crystal	space group	system	functional	volume [Å³/atom]
Sn2MgSrSe4	Cmmm	biaxially strained by +1.5% in the (100) plane	PET-OMAD-S (machine-learned potential)	26.0
Zr4BN3	Pm-3m	6 GPa	DFT (PBEsol)	12.0
ordered TaGa0.75Al0.25	Pmm2	+1% uniaxial deformation along [001]	HISS+SOC	16.2
CuPtAl3	R3m	2.5 GPa	DFT (PBEsol)	14.3